rev-vdW-DF2 predicts that the reaction CH2CCHCCH* → CH2CCHC* + CH* on Ni/Si-terminated NiSi(010) (axes b < a < c) (remark: not checked against measurements) has a ΔrE for separately adsorbed species of 0.19 eV.

r2SCAN+rVV10 gives a C atom (in C7H13N2Zr; bonded to H, 2 C and Zr; one of 5 alike) of the adsorbed product of the step O-Zr(C5H5)(NMe2)2* + NH3 → O-Zr(C5H5)(NH2)(NMe2)* + HNMe2 (earlier: ZrCp(NMe2)3 binds at O-H and loses NMe2 as HNMe2) on low-cristobalite SiO2 (101) facet terminated by single silanols at 4.9/nm² (surface coverage 0.61 nm⁻²) (remark: the product may have lower forms) an interatomic distance between bonded C and H atoms of 1.08 Å, a C–C bond length of 1.42 Å, an interatomic distance between bonded C and Zr atoms of 2.50 Å and a vertical distance above the highest heavy atom of the adsorbate-free surface of 3.0 Å.

HSE06 on r2SCAN geometries gives a Ga atom (bonded to 5 O; 3.19 Å from the defect) at interstitial H (charge -1; as H on metal; nearest metals In at 1.7 Å, Ga at 1.9 Å, Zn at 2.9 Å, Ga at 3.0 Å and Ga at 3.2 Å) in amorphous In-Ga-Zn oxide (In:Ga:Zn = 3:1:2) (remark: such values missed their lab check; a learned potential made the glass; usually not the lowest form at this charge) a ⁷¹Ga quadrupolar coupling constant C_Q of -18.1 MHz.

r²SCAN gives an In atom (bonded to 5 O; 3.86 Å from the defect) at an O vacancy holding two H (charge +2; as one H on metal and a hydroxyl; the missing O was bonded to 3 In; nearest metals In at 2.1 Å, In at 2.5 Å, Zn at 2.8 Å, In at 2.9 Å and Zn at 3.4 Å) in In-Ga-Zn oxide (amorphous, 4:2:3 metal atomic ratio) (remark: such values missed their lab check, which had only other elements; a learned potential made the glass) a quadrupole coupling constant C_Q of ¹¹⁵In of 164 MHz and an electric field gradient asymmetry parameter of 0.23.

r2SCAN + T-matrix and Boltzmann transport predicts that Co on Ge's site in zinc-blende GeSi [F-43m] (ordered model, charge -1, no free-carrier scattering, 1e20 defects/cm³) (remark: this method missed its lab check on dopants that give free carriers; rough, as its electronic state depends on the k-points; the real, disordered material conducts heat much less well; rough, as its distortion may be an artifact of one k-point) has a κL (300 K, defect mass perturbation only) of 121 W/(m·K) and a lattice thermal conductivity κL at 300 K including only the force-constant perturbation of the defect of 34.3 W/(m·K).

PBE0-D3(BJ) on r2SCAN+rVV10 geometries predicts that the reaction Si-O + H2O → Si-OH + H-O of one molecule with one Si-O bond in organosilicate glass (SiCOH) with one methyl group to each Si (modelled as Si22C22O33H66) (at one 1.63 Å bond picked as typical, with the attacked Si bonded to 3 O and 1 C, and the leaving O to 2 Si at an angle of 148° to the bond) (remark: the glass is a bond-switching model) has a calculated supercell bandgap at the Γ point prior to insertion of the molecule of 7.66 eV, a calculated zone-centre energy gap of the cell before the neighbouring molecule reacts of 7.60 eV, a calculated supercell bandgap at the Γ point in the transition state of 7.53 eV and a calculated Eg(Γ) of the product cell of 7.66 eV.

ωB97M-V/C-PCM//B3LYP-D4 predicts that the aqueous cleavage of the Si-O bond of Si(CH2SiH3)(OH)2-OSiH3 (a cluster model of a low-k film or a silane's monolayer) by HF2⁻ (3 further explicit waters, etchant at 1 mol/L, associative path) (remark: this method missed its lab check) has a Gibbs energy ΔG of the post-reactive complex relative to the reactants at infinite separation (25 °C) of 15.8 kJ mol⁻¹.

scalar-relativistic r2SCAN predicts that a neutral Li atom interacting with a neutral Tl atom in vacuum (energetically lowest electronic state obtained) has an E(next) − E(lowest) for the electron configurations found at R = 1.8 Å of 0.19 eV, an E(next) − E(lowest) for the electron configurations found at R = 2 Å of 0.17 eV, an E(next) − E(lowest) for the electron configurations found at R = 2.2 Å of 0.47 eV and an E(next) − E(lowest) for the electron configurations found at R = 2.4 Å of 0.28 eV.

HSE predicts that As_{O} in monoclinic zirconia (4e Wyckoff site with mixed coordination by zirconium (3) and oxygen (1), ⟨d⟩ = 2.21 Å over all neighbours) (remark: the host's gap may be too narrow; not checked against measurements) has an E(3+/+) - E_VBM of 2.82 eV, an E_CBM - E(3+/+) of 2.45 eV, an E(+/−) - E_VBM of 3.57 eV and an E_CBM - E(+/−) of 1.70 eV.

r2SCAN+rVV10 gives rutile TiO2 with 2 Y for Ti and 1 O vacancy in 8 formula units (lowest arrangement found, (101) film clamped to the lattice of SnO2, space group P1) (remark: not checked against measurements) a proportion of the valence band edge derived from oxygen states of 0.99, a normalised weight w_Ti at the conduction band edge of 0.93 and a normalised weight w_O at the conduction band edge of 0.05.

transition-state theory on rev-vdW-DF2//r2SCAN+rVV10 (no better than guessing on published processes) predicts that the initial uptake of trimethylaluminium after the inhibitor bis(dimethylamino)dimethylsilane (100 Pa; a layer with a one-molecule gap in each cell wherever it stays) on bare Cu(111) vs. a-SiO2 (4.1 OH/nm²) (at 10 Pa precursor) (remark: this method missed its lab check on sticking probabilities; first steps on ideal surfaces, not a film's selectivity; one patch of a glass that a learned potential made; the limits are for a further step that takes 1 s or no time; the slab has a lower form; this approach missed its lab check on selectivity; uptake on Cu(111) may be too high; uptake on SiO2 may be too high) has a lower bound on log10(r_uptake on Cu(111) / r_uptake on SiO2) at 150 °C of -5.8, a lower bound on log10(r_uptake on Cu(111) / r_uptake on SiO2) at 250 °C of -4.7, an upper end of the range of log10(rate on Cu(111) / rate on SiO2) for uptake at 150 °C of 1.8 and an upper end of the range of log10(rate on Cu(111) / rate on SiO2) for uptake at 250 °C of 2.2.

r2SCAN+rVV10 gives HfO2 with the monoclinic P21/c structure, Ba acceptors on 3.12% of the cation sublattice, O-site vacancies (1.56%) providing charge compensation (lattice-matched to the polar phase's (111) plane under +3% biaxial strain, own minimum-energy orientation, cation disorder from a single Hf31BaO63 SQS) a mean net Bader charge of Ba of 1.53 e, a mean net Bader charge of Hf of 2.72 e and a mean net Bader charge of O of -1.36 e.

GGA-PBEsol gives O at the (21-31) twin interface of hcp Ru (areal solute density 1/0.93 nm⁻²) (remark: only its sign in r2SCAN was checked against measurements) a Rice-Wang embrittlement energy per solute atom, signed negative for embrittlers and positive for cohesion enhancers, solute not redistributed after cleavage of -2.38 eV.

scalar-relativistic r2SCAN predicts that a neutral V atom interacting with a neutral Cr atom in vacuum (energetically lowest electronic state obtained) has an E(next) − E(lowest) for the electron configurations found at R = 0.2 Å of 0.17 eV, an E(next) − E(lowest) for the electron configurations found at R = 0.25 Å of 0.20 eV, an E(next) − E(lowest) for the electron configurations found at R = 0.3 Å of 0.76 eV, an E(next) − E(lowest) for the electron configurations found at R = 0.35 Å of 0.02 eV, an E(next) − E(lowest) for the electron configurations found at R = 0.4 Å of 0.76 eV and an E(next) − E(lowest) for the electron configurations found at R = 0.5 Å of 0.72 eV.

PBEsol on HSE06 geometries predicts that the (V_{Zn} + Cu_{Zn}) complex in B4 zinc oxide (charge +1, spin 2, about C1 symmetry, nucleus: Cu with 4 O at 1.82 to 1.94 Å, part of the defect and with the most spin) (remark: the ground state is unsure; sensitive to the k-mesh) has a net spin within the atom's Voronoi cell of 0.810 electrons.

r2SCAN ΔSCF on HSE06 geometries predicts that a Ga atom (bonded to 2 P at 2.39 Å and 2 As at 2.45 Å; 0.7 Å into the GaAs from the interface) in a stack of fully strained In0.5Ga0.5P on (001) GaAs (remark: atoms' shifts narrowly missed their lab check; one small model of the interface; the alloy is an ordered stand-in) has a Ga 2p binding energy shift relative to the average inside the GaAs layer of 0.07 eV.